Simulation summary

amorphous hydrogenated silicon with 10 at.% hydrogen content (simulated as H₁₂Si₁₀₈), reaction Si-H + NH3 → Si-NH2 + H2 of one molecule with one Si-H bond, at the bond with the lowest transition state found
functional: rev-vdW-DF2 on r2SCAN+rVV10 geometries
remark: barely checked against measurements; a learned potential made the glass; probably about 0.2 eV too low, to judge by coupled cluster on molecules
activation barrier (from the molecule's lowest state beside the bond): 0.55 eV

beta-gallium oxide, (Fe_Ga + Mg_Ga) complex, in its lowest form at each charge
functional: HSE06
remark: the supercell may bias an open shell's anisotropy; not checked against measurements
transition level above the valence band top at a hydrostatic volume change of -1.5% (0/-1): 1.238 eV
transition level above the valence band top at a hydrostatic volume change of +1.5% (0/-1): 1.129 eV
transition level above the valence band top at -2% biaxial strain in the (001) plane (0/-1): 1.279 eV
transition level above the valence band top at +2% biaxial strain in the (001) plane (0/-1): 1.009 eV
transition level above the valence band top at -1% strain under uniaxial stress along [100] (0/-1): 1.164 eV
transition level above the valence band top at +1% strain under uniaxial stress along [100] (0/-1): 1.202 eV

interstitial O in amorphous InGaZnO4 of low density (5.24 g/cm³), charge -2, as an oxide ion, with O bonded to Ga at 1.82 Å, Ga at 1.97 Å, In at 2.19 Å
functional: r2SCAN
remark: a learned potential made the glass
highest harmonic wavenumber of the defect's atoms, with the host held: 687 cm-1
Bader charge of that O: -1.31 e

amorphous InGaZnO_x (In/Ga/Zn molar ratio 10/1/1), Ga atom (bonded to 4 O; 3.60 Å from the defect) at interstitial H (charge -1; as H on metal; nearest metals In at 1.9 Å, In at 2.0 Å, Zn at 2.5 Å, In at 3.0 Å and In at 3.6 Å)
functional: r2SCAN
remark: not checked against measurements; a learned potential made the glass; usually not the lowest form at this charge; without the cell's charged background, about 0.2 eV higher per unit of positive charge; with the core hole its sign may differ
initial-state Ga 1s binding-energy shift (relative to its element's mean in the defect-free film): -0.19 eV
initial-state Ga 1s binding-energy shift (relative to the same atom without the defect): -0.20 eV

anatase titanium dioxide, Co_Ti center, net spin 4 μB at charge -1 and 3 μB at charge -2
functional: HSE06
remark: such values missed their lab check
relaxation energy (charge -1, from the geometry of charge -2): 0.88 eV
Huang Rhys factor (charge -1, from the geometry of charge -2): 14
effective phonon energy (charge -1, along the -1/-2 configuration coordinate): 55 meV
relaxation energy (charge -2, from the geometry of charge -1): 0.86 eV
Huang Rhys factor (charge -2, from the geometry of charge -1): 15
effective phonon energy (charge -2, along the -1/-2 configuration coordinate): 51 meV

reaction Ru(acac)3* → Ru(acac)2* + acac* on Al-terminated RuAl(100) precovered with 22.3 Ru per nm², 1.61 nm² cell, acac: acetylacetonate
functional: optB88-vdW//rev-vdW-DF2
remark: the same calculation in rev-vdW-DF2 missed its lab check on clean surfaces' barriers; the barrier may be too high, as the path starts above the reactants' lowest state; the search may have missed a lower arrangement of the layer; only an estimate, as no saddle converged
activation barrier from the adsorbed reactant: 0.42 eV
energy of the transition state relative to the gas-phase reactant: -6.76 eV

p(2×2) asymmetric-dimer phase of clean Si₀.₅Ge₀.₅(100), surface Ge atom (bonded to 3 Si, and to Si of the adsorbate; 0.4 Å below the adsorbate-free surface's top heavy atom) beside reacted SiH2Cl2 (split into ClH2Si (on Ge) and Cl (on Si)), coverage 0.82 per nm²
functional: HSE06 ΔSCF on r2SCAN+rVV10 geometries
remark: its lab check passed, but had no case like this; one random arrangement of the alloy; a 3p hole stands in for the 3d one; other products may be lower
core-level Ge 3d5/2 binding energy (from the vacuum level of the adsorbate-free surface, calibrated to one measured line): 34.11 eV
core-level Ge 3d5/2 binding-energy shift (relative to the substrate's own line): 0.17 eV

amorphous In-Zn oxide (In:Zn = 2:1), O atom (bonded to 2 In and 1 Zn; 2.10 Å from the defect) at interstitial H (charge -1; as a hydroxyl; nearest metals Zn at 2.4 Å, Zn at 2.5 Å, Zn at 2.5 Å, Zn at 2.6 Å and In at 3.0 Å)
functional: HSE06 on r2SCAN geometries
remark: such values missed their lab check; a learned potential made the glass; it may ionize in a larger cell; metals trap two of the electrons, and in HSE06 such forms are almost never as stable as charge +1
quadrupole coupling C_Q of ¹⁷O: 4.48 MHz

hexagonal La2O3 [P-3m1], Y on La's site next to Zr on La's site, charge 0, spin 1/2, about Cs symmetry, nucleus: O with 1 Zr at 2.12 Å, 1 Y at 2.25 Å and 2 La at 2.43 Å, 2.12 Å from the atom with the most spin
functional: PBEsol on HSE06 geometries
remark: this charge is never the stable one
isotropic ¹⁷O hyperfine coupling a: -1.33 MHz
axial ¹⁷O hyperfine coupling b (A∥ = a + 2b): -3.89 MHz
quadrupole coupling eQVzz/h of ¹⁷O: -0.49 MHz
net spin on the atom (in its Voronoi cell): 0.057 electrons

an extra O atom in amorphous W2N, in one cell, at the highest saddle of the easiest endless path, with nearby atoms W 1.92, W 1.94, W 2.19, W 2.23 Å away, without zero-point energy
functional: PBEsol on rescaled r2SCAN geometries
remark: not checked against measurements; a cell of the glass isn't fully settled; the settled glass's own saddles weren't calculated, which makes the barrier unsure; for H in metallic glasses such barriers are mostly above the measured ones; a learned potential made the glass
activation energy of permeation (per atom, from triplet O2 gas): -0.07 eV

amorphous InGaZnO_x (In/Ga/Zn molar ratio 1/3/2), 13 non-hydroxyl O atoms (those within 4 Å of the defect) at interstitial H (charge -1; as a hydroxyl; nearest metals Ga at 2.4 Å, Zn at 2.5 Å, In at 2.6 Å, Zn at 2.8 Å and Zn at 2.8 Å)
functional: r2SCAN
remark: not checked against measurements; a learned potential made the glass; metals trap two of the electrons, and in HSE06 such forms are almost never as stable as charge +1; without the cell's charged background, about 0.2 eV higher per unit of positive charge
mean initial-state O 1s binding-energy shift (relative to the same atoms without the defect): 0.00 eV

amorphous In-Ga oxide (In:Ga = 2:1), In atom (bonded to 6 O at 2.11 to 2.36 Å), defect-free, quenched sample 4
functional: LAK on r2SCAN geometries
remark: such values missed their lab check, which had only other elements; a learned potential made the glass
quadrupole coupling C_Q of ¹¹⁵In: -103 MHz

amorphous InGaZnO_x (In/Ga/Zn molar ratio 2/1/3), O atom (bonded to 1 Ga and 3 Zn; 3.88 Å from the defect) at interstitial H (charge -1; as a hydroxyl; nearest metals Zn at 2.4 Å, Zn at 2.5 Å, Ga at 2.5 Å, In at 2.8 Å and Ga at 3.0 Å)
functional: r2SCAN
remark: such values missed their lab check; a learned potential made the glass; metals trap two of the electrons, and in HSE06 such forms are almost never as stable as charge +1; includes a lasting rearrangement of the glass
quadrupole coupling C_Q of ¹⁷O: -1.97 MHz
field-gradient asymmetry η: 0.29

amorphous InGaZnO_x (In/Ga/Zn molar ratio 1/4/1), O atom (bonded to 3 Ga; 2.63 Å from the defect) at an O vacancy holding two H (charge +2; as one H on metal and a hydroxyl; the missing O was bonded to 2 Ga and 1 Zn; nearest metals Ga at 1.9 Å, Ga at 2.2 Å, Zn at 2.6 Å, Ga at 3.0 Å and Ga at 3.6 Å)
functional: HSE06 on r2SCAN geometries
remark: such values missed their lab check; a learned potential made the glass
quadrupole coupling C_Q of ¹⁷O: 5.25 MHz

a shorted capacitor of polar (Pca21) Hf0.5Zr0.5O2 (001) between Rh(110) electrodes, 8 cation planes thick, ordered alloy, fcc Rh strained to fit the film, abrupt single-domain model, polarization counted from cubic fluorite
functional: PBEsol on r2SCAN+rVV10 geometries
remark: the same calculation in r2SCAN+rVV10 missed its lab check; includes any change in the interface's bonding
change in the electron barrier on polarization switching (pointing away from the electrode minus toward it): -0.39 eV

Ge(111) with a monolayer of H (one on each outermost Ge atom), etch step (*Ge)3Ge• + BCl3(g) → (*Ge)3GeCl + BCl2(g) (the dangling bond taking Cl from BCl3), 1.25 nm² cell
functional: HSE06-D3(BJ)//r2SCAN+rVV10
remark: this method missed its lab check on barriers; a lower path may exist; a state is metallic, and so sensitive to the k-mesh; its electronic state is in doubt; no saddle was found; semilocal DFT tends to lower or remove radicals' barriers
activation barrier (from the adsorbed state): 1.85 eV
overall barrier (largest rise from any state to a later one, desorption included): 1.85 eV